compound & space group & method & result & lab value \\
\hline
Be8C4Cu & R3m & r2SCAN+rVV10 & volumetric mass density 3.07 g/cm^3; atomisation energy per atom 4.85 eV atom⁻¹; electronic density of states at the Fermi level N(EF) 0.147 per eV per atom & - \\
CaTi2O4 & Cmcm & r²SCAN & volumetric mass density 4.44 g/cm^3; energy relative to competing phases 32 meV/atom; atomisation energy per atom 6.49 eV atom⁻¹; electronic density of states at the Fermi level N(EF) 0.39 per eV per atom & - \\
Cl2FTi & Immm & r2SCAN+U & volumetric mass density 2.67 g/cm^3; energy relative to competing phases -39 meV/atom & - \\
CKN & Pmmn & r²SCAN & volumetric mass density 1.60 g/cm^3; energy relative to competing phases 121 meV/atom; atomisation energy per atom 4.79 eV atom⁻¹ & CKN (cubic, Fm-3m): density 1.52 g/cm³ \\
EuFI & Pnma & r2SCAN+rVV10 & volumetric mass density 6.23 g/cm^3; energy relative to competing phases 50 meV/atom; atomisation energy per atom 4.60 eV atom⁻¹ & - \\
NaNi4Sn2 & I4/mcm & r2SCAN+rVV10 & volumetric mass density 7.42 g/cm^3; energy relative to competing phases 69 meV/atom; atomisation energy per atom 4.08 eV atom⁻¹; electronic density of states at the Fermi level N(EF) 0.56 per eV per atom & - \\
GdNi2Si2 & I4/mmm & r²SCAN & volumetric mass density 7.33 g/cm^3; atomisation energy per atom 5.37 eV atom⁻¹; electronic density of states at the Fermi level N(EF) 0.62 per eV per atom & - \\
Li3Sb & Pm-3n & PBE & volumetric mass density 3.30 g/cm^3; energy relative to competing phases 25 meV/atom; atomisation energy per atom 2.50 eV atom⁻¹ & Li3Sb (phase not stated): density 3.2 g/cm³ (290 K) \\
YNi3BeB & P6/mmm & r²SCAN & volumetric mass density 6.74 g/cm^3; atomisation energy per atom 5.19 eV atom⁻¹; electronic density of states at the Fermi level N(EF) 0.318 per eV per atom & - \\
BeIrLu & P-6m2 & r²SCAN & volumetric mass density 12.48 g/cm^3; atomisation energy per atom 5.81 eV atom⁻¹; electronic density of states at the Fermi level N(EF) 0.454 per eV per atom & - \\
Li2AgAl & F-43m & r²SCAN & volumetric mass density 4.00 g/cm^3; atomisation energy per atom 2.63 eV atom⁻¹; electronic density of states at the Fermi level N(EF) 0.31 per eV per atom & - \\
Zr3Pt2Be & Fd-3m & r²SCAN & volumetric mass density 10.52 g/cm^3; energy relative to competing phases 114 meV/atom; atomisation energy per atom 6.14 eV atom⁻¹; electronic density of states at the Fermi level N(EF) 0.87 per eV per atom & - \\
B2LaPt3 & P6/mmm & r²SCAN & volumetric mass density 14.05 g/cm^3; energy relative to competing phases 267 meV/atom; atomisation energy per atom 6.15 eV atom⁻¹; electronic density of states at the Fermi level N(EF) 0.48 per eV per atom & - \\
RbAs4O6F & P1 & rev-vdW-DF2 & volumetric mass density 3.84 g/cm^3; energy relative to competing phases 49 meV/atom & - \\
FeO3Ti & Cc & r2SCAN+U+rVV10 & volumetric mass density 4.83 g/cm^3 & FeO3Ti (ilmenite, R-3): density 4.79 g/cm³ \\
Li3Sn & P6_3/mmc & PBE & volumetric mass density 2.84 g/cm^3; energy relative to competing phases 93 meV/atom; atomisation energy per atom 2.30 eV atom⁻¹; electronic density of states at the Fermi level N(EF) 0.49 per eV per atom & - \\